Simulation summary

Task: estimate the r2SCAN+rVV10 result for BaCd2P2 (P-3m1).
Answer: K0 59 GPa

Q: What does r2SCAN give for Lu2ZrS4 (P2/m)?
A: The K0 is 83 GPa.

Q: What does r2SCAN+rVV10 give for NaPt2AlO6 (C2/m)?
A: The K0 is 69 GPa.

Q: What does r2SCAN give for ScMoB3 (Cmcm)?
A: The K0 is 249 GPa.

Task: estimate the r2SCAN+rVV10 result for CuSO4·H2O (P-1).
Answer: K0 54 GPa

Task: estimate the r2SCAN result for V2CrBC2 (Cmcm).
Answer: K0 314 GPa

Task: estimate the r2SCAN result for Cs3TlICl5 (F-43m).
Answer: K0 12 GPa

Task: estimate the r2SCAN+rVV10 result for ordered Mg0.25Hg0.75Se (R3m).
Answer: K0 52 GPa

Q: What does r2SCAN give for GdAu (Pnma)?
A: The K0 is 86 GPa.

Task: estimate the r2SCAN result for GdPtIn (P-62m).
Answer: K0 107 GPa

Q: What does r2SCAN give for LaOs2 (P63/mmc)?
A: The K0 is 182 GPa.

Q: What does r2SCAN give for Cr3ZnC (R-3m)?
A: The K0 is 141 GPa.